crystal	space group	case	method	remark	result	measured
O-atom loss on electron ionization of gaseous CoO(OH)2 (products: Co(OH)2⁺ + O + 2 e⁻)	-	-	r2SCAN-D4//ωB97X-D3(BJ)	not checked against measurements	thermochemical threshold at 0 K 12.34 eV	-
N,N'-dimethyl-2,4-pentanediimine (enamine) adsorbed on hydroxylated α-Al2O3(0001), with 15.3 bridging OH per nm²	-	0.73 intact molecules per nm²	HSE06-D3//r2SCAN+rVV10	not checked against measurements	electronic adsorption energy ΔE_ads, exothermic negative -1.17 eV	-
hydroxylated rutile SnO2(110), with 4.7 terminal OH and 4.7 bridging OH per nm², after adsorbing 1.6 HCl per nm²	-	in-plane supercell area: 1.29 nm2	RPBE//r2SCAN+rVV10	sensitive to the slab's thickness	change in the vacuum level from the unmodified surface, with potentials aligned deep in the slab 0.13 eV	-
hydroxylated w-ZnO(0001) with 5.6 bridging OH nm⁻²	-	reaction O-H* + Hf(NMe2)4 → O-Hf(NMe2)3* + HNMe2 (Hf(NMe2)4 = tetrakis(dimethylamido)hafnium), 1.08 nm² periodic slab model	optB88-vdW//r2SCAN+rVV10	r2SCAN+rVV10 missed its lab check on barriers; crowded by its periodic images; the polar slab has an unscreened field	apparent barrier (transition state vs. separated reactants) -2.89 eV	-
dissociative electron capture by gaseous GeH3I to give GeH2I⁻ and atomic hydrogen	-	-	CCSD(T)//ωB97X-D3(BJ)	not checked against measurements	thermochemical threshold at 0 K 0.94 eV	-
bare W(110) vs. methylated a-SiO2 as a SiOCH model (2.8 nm⁻² Si-CH3, 1.4 nm⁻² OH)	-	initial uptake of bis(ethylcyclopentadienyl)ruthenium after the inhibitor trimethoxy(propyl)silane (100 Pa; a layer with a one-molecule gap in each cell wherever it stays), precursor pressure at the surface 10 Pa	transition-state theory on rev-vdW-DF2//r2SCAN+rVV10 (no better than guessing on published processes)	this method missed its lab check on sticking probabilities; first steps on ideal surfaces, not a film's selectivity; one patch of a glass that a learned potential made; the limits are for a further step that takes 1 s or no time; the slab may have a lower form; this approach missed its lab check on selectivity	minimum log10 ratio of the uptake rate on W(110) to that on SiOCH at 150 °C 19.1; log10(uptake rate on W(110) / uptake rate on SiOCH) at 150 °C, upper limit 22.0	-
Cl substituting for Ir at the Σ5 (310)[001] symmetric tilt grain boundary in IrAl with the CsCl structure	-	solute coverage of one atom per 0.85 nm²	r2SCAN	not checked against measurements	ΔW_sep per solute atom (Rice-Wang), as-cleaved solute site, negative for embrittlement -3.77 eV; change in work of separation per unit area (solute left in its as-cleaved position) -0.71 J m⁻²; E(solute at its as-cleaved free-surface site) − E(solute substituted in bulk IrAl) -6.02 eV	-
the reaction CH3N* → CH3* + N* on Al-terminated Al3Ta(110)	-	-	harmonic transition-state theory on rev-vdW-DF2	this method missed its lab check on barriers	log10(kf/s⁻¹) at 200 °C -7.3; log10(kf/s⁻¹) at 300 °C -3.6; log10(kf/s⁻¹) at 400 °C -1.0; log10 of the site-normalized backward rate constant in s⁻¹ at unit coverages, 300 °C -2.7	-
the reaction Al(CH3)2Cl* → Al(CH3)Cl* + CH3* on Al-terminated γ-TiAl(110)	-	-	rev-vdW-DF2	-	breaking Al-C bond distance at the TS 2.58 Å; rigid-slab imaginary frequency at the first-order saddle point, given as a positive number 85 cm^-1; Bader charge on the adsorbate in the transition state (net) -1.24 e; ΔZPE‡ (forward) -0.01 eV	-
a-In-Ga-O (cation ratio In:Ga = 1:1)	-	O atom (neighbours In at 2.12 Å (which has 5 O), In at 2.17 Å (6 O), In at 2.20 Å (6 O), In at 2.30 Å (6 O)), defect-free, melt-quenched sample 3	r2SCAN ΔSCF	not checked against measurements; a learned potential made the glass	ΔEB(O 1s) with respect to the pristine-film O average -0.11 eV	-
cubic Al2Sc	Fd-3m	Sc–vacancy pair on the Al sublattice	r2SCAN	this method missed its lab check on diffusion in compounds	migration barrier 1.13 eV; diffusion activation energy Q, E_f + Em, stoichiometric composition at 300 °C 3.86 eV	-
amorphous WO3 with 4.1 OH per nm² (a model of tungsten's native oxide)	-	inhibitor layer of pyridine (bound by pyridine + H* → C5H6N*), 1.46 nm² cell, 0.7 molecules per nm²	r2SCAN+rVV10	one patch of a glass that a learned potential made; this layer may not form	θ_vdW 0.23; maximum pinhole diameter 7.7 Å; mean height of the topmost atoms of the molecules above the surface 1.7 Å	-
clean m-ZrO2(-111)	-	C atom (in C3H9Si; bonded to 3 H and Si; one of 3 alike) of the adsorbed product of the step SiMe3(NMe2) → SiMe3* + NMe2*, adsorbate coverage of 0.75 per nm²	r2SCAN+rVV10	the product may have lower forms	C-H bond length (min) 1.09 Å; maximum bond distance r_max(C–H) 1.10 Å; internuclear distance of the carbon-silicon bond 1.87 Å; vertical distance above the highest heavy atom of the adsorbate-free surface 2.7 Å	-
anatase TiO2:Zr (1 Zr_Ti per 8 f.u.)	-	P2 phase, (001) film, biaxial strain of +2%	PBEsol	not checked against measurements	total-energy difference (strained minus stress-free cell) 22.4 meV per formula unit; ½(σ11 + σ22) in the film plane (positive when tensile) 4.9 GPa	-
cubic cobalt monoaluminide	Pm-3m	O interstitial, in 1 bar H2O + 1 bar H2, provided no compound precipitates	r2SCAN	not checked against measurements; run without spin, though r2SCAN would give the crystal moments	log10 of the equilibrium concentration of dissolved O in atoms per host atom at 100 °C -34.6; log10 of the equilibrium concentration of dissolved O in atoms per host atom at 400 °C -19.8; log10 of the equilibrium concentration of dissolved O in atoms per host atom at 800 °C -12.8	-
4H-carborundum	P63mc	N interstitial, 4H polytype, charge 0, Cs symmetry, local vibrational mode: the 3rd highest of 4	PBEsol at r2SCAN's lattice	-	harmonic vibrational frequency 1018 cm^-1	-
P21/c monoclinic ZrO2 with 12.5% Y and 6.25% Ge cation-site substitution and 3.12% compensating O-site vacancies	-	no applied stress, one SQS realization with cell contents Zr26Y4Ge2O62	r2SCAN+rVV10	not checked against measurements	short lattice constant of the pseudocubic cell 5.149 Å; intermediate pseudo-cubic cell parameter 5.191 Å; largest pseudocubic lattice parameter 5.367 Å	-
amorphous In-Ga-Zn oxide (In:Ga:Zn = 5:1:3)	-	Zn atom (neighbours O at 1.92, 1.95 and 1.98 Å; H at 1.74 Å; nearest metal In at 3.21 Å; 1.74 Å from the defect) at an O vacancy holding two H (charge 0; as two H on metals; the missing O was bonded to 3 In and 1 Zn; nearest metals In at 2.0 Å, In at 2.5 Å, Zn at 2.5 Å, In at 2.7 Å and In at 2.8 Å)	LAK ΔSCF on r2SCAN geometries	not checked against measurements; a learned potential made the glass; includes a lasting rearrangement of the glass	ΔEB(Zn 2p) with respect to the pristine-film Zn average -0.09 eV	-
N adlayer on the Si-terminated C54 TiSi2(111) surface	-	periodic surface cell of 1.36 square nanometres	RPBE//rev-vdW-DF2	not checked against measurements; the surface itself rearranges; at best metastable in rev-vdW-DF2; lies above a mixture of thinner and denser layers in rev-vdW-DF2	E_f per adsorbate at 11.0 nm⁻² (average, referenced to N2(g)) -0.63 eV	-
gaseous InCl2(OSiMe3)	-	name: dichloro(trimethylsiloxo)indium	r2SCAN-D4//ωB97X-D3(BJ)	not checked against measurements	VIE 9.60 eV; adiabatic ionisation energy 8.87 eV; vertical electron affinity 0.95 eV; AEA 2.36 eV; first VDE of the corresponding monoanion 3.48 eV	-
gas-phase ion-pair formation e⁻ + AsH(OMe) → AsH⁻ + OCH3⁺ (rearranged) + e⁻	-	-	ωB97M-V//ωB97X-D3(BJ)	not checked against measurements	thermochemical threshold at 0 K 8.89 eV	-
amorphous SiO2 film surface with an areal OH density of 4.1/nm²	-	reaction O-H* + SiH3(NiPr2) → O-SiH2(NiPr2)* + H2 (SiH3(NiPr2) = (diisopropylamino)silane), 1.45 nm² periodic slab model	rev-vdW-DF2//r2SCAN+rVV10	r2SCAN+rVV10 missed its lab check on barriers; one patch of a glass that a learned potential made; the adsorbed and transition states count from slightly different forms of the surface; the slab has a lower form	energy barrier with respect to the adsorbed state 1.51 eV	-
B-niobia	C2/c	-	optB88-vdW//rev-vdW-DF2	not checked against measurements; has imaginary modes	formation enthalpy -2.90 eV per atom	Nb2O5 (high-temperature form, P2/m): formation enthalpy = -454 kcal/mol, or -2.812 eV/atom (298 K)
H* on Ru(0001) with 2.0 pre-adsorbed CN* per nm²	-	periodic surface cell of 1.02 square nanometres	RPBE//rev-vdW-DF2	the same calculation in rev-vdW-DF2 missed its lab check on clean surfaces	reaction energy of formation from gaseous H2 -0.42 eV; shift in adsorption energy vs. the clean surface (positive if weaker) 0.05 eV	-
a-InGaZnO4	-	O atom (bonded to 3 In and 1 Zn; 2.70 Å from the defect) at an O vacancy holding one H (charge -1; as H on metal; the missing O was bonded to 1 In and 3 Zn; nearest metals In at 1.4 Å, Zn at 2.2 Å, Zn at 2.4 Å, Zn at 3.0 Å and In at 3.2 Å)	r2SCAN	such values missed their lab check; a learned potential made the glass; metals trap two of the electrons, and in HSE06 such forms are almost never as stable as charge +1; includes a lasting rearrangement of the glass	¹⁷O NMR quadrupolar coupling parameter C_Q 2.69 MHz; quadrupole asymmetry parameter η 0.69	-
monoclinic (P21/c) HfO2 with Y on 12.5% of the cation sites and compensating vacancies on 3.12% of the O sites	-	clamped to the polar phase's (111) plane at +2% biaxial strain, in its own lowest orientation, one quasi-random Hf28Y4O62 cell	PBEsol	not checked against measurements	short lattice constant of the pseudocubic cell 4.994 Å; intermediate pseudo-cubic cell parameter 5.131 Å; largest pseudocubic lattice parameter 5.317 Å	-
(0001) surface of β-Si3N4 bearing 6.0 NH2 and 6.0 NH per square nanometer	-	band of the rock of NH2 bonded to Hf and Si (one mode per cell) at the reacting site after the step N-HfCl3* + NH3 → N-HfCl2(NH2)* + HCl (earlier: HfCl4 binds at N-H and loses Cl as HCl), slab model with a cell area of 1.5 nm²	rev-vdW-DF2	not checked against measurements; the product may have lower forms; less sure, as it couples to atoms that were held	IR intensity per cell with the field normal to the surface 39 km/mol	-
F⁻ attack on Si(OH)3-Cl in water with cleavage of the Si–Cl bond	-	associative attack at 1 molar etchant, with 3 more water molecules included explicitly	PBE0-D3(BJ)/SMD//B3LYP-D4	this method missed its lab check	activation free energy at 25 °C (largest rise from the reactants or any earlier minimum) 30.2 kJ mol⁻¹; log10 of the Eyring rate constant per bond (s⁻¹) at 25 °C and 1 M etchant 7.5	-
amorphous multicomponent oxide with In, Ga and Zn cations in a mole ratio of 3:1:2	-	O atom (bonded to 2 In and 2 Zn; 3.90 Å from the defect) at an O vacancy (charge +2; the missing O was bonded to 1 In and 3 Zn; nearest metals Zn at 2.2 Å, In at 2.3 Å, Zn at 2.5 Å, Zn at 2.5 Å and Zn at 3.4 Å)	HSE06 on r2SCAN geometries	such values missed their lab check; a learned potential made the glass	¹⁷O NMR quadrupolar coupling parameter C_Q 3.10 MHz	-
Na–Ta pair (neutral atoms, isolated)	-	energetically lowest electronic state obtained	scalar-relativistic r2SCAN	-	HOMO energy at 2 Å -3.07 eV; HOMO energy at 2.2 Å -3.02 eV; HOMO energy at 2.4 Å -2.96 eV; HOMO energy at 2.6 Å -2.93 eV	-
Ru_3 on ML 1T-PtSe2	-	not reacted with the substrate	r2SCAN+rVV10	this method missed its lab check; rests on an intact structure that is metastable against reacting with the surface; the flat form isn't level	energy of the heaped or upright form less the flat-lying form 0.17 eV	-
orthorhombic Ni3Sn2	Pnma	r²SCAN geometry, b < a < c setting	r2SCAN+SOC + Boltzmann transport with a constant relaxation time	the same calculation in r2SCAN missed its lab check on Hall coefficients for a constant mean free path	ordinary Hall coefficient R0 at 295 K in a weak field parallel to a (negative for electron-like carriers) 2.33 ×10⁻¹⁰ m³/C; normal Hall coefficient at 295 K (low field along b, negative for n-type conduction) 3.61 ×10⁻¹⁰ m³/C; normal Hall coefficient at 295 K in a weak magnetic field parallel to c (negative for n-type conduction) -0.251 ×10⁻¹⁰ m³/C; ordinary ⟨RH⟩ (295 K, B → 0, orientation average) 1.89 ×10⁻¹⁰ m³/C	-